crystal & space group & case & functional & total energy per atom referenced to zero strain [meV per atom] & uniaxial tensile stress (negative in compression) [GPa] \\
\hline
Cs2CaCd2S4 & C2/m & -2.4% uniaxial strain along [100] & DFT-PBEsol & 2.200 & -1.067 \\